First-principles data

crystal  symmetry  case  theory  iodine Bader net charge at a total defect charge of +2 [e]  iodine Bader net charge at a total defect charge of 0 [e]
Al8SbAs7  F-43m  I on Sb's site, an ordered alloy  r2SCAN  -0.87  -0.84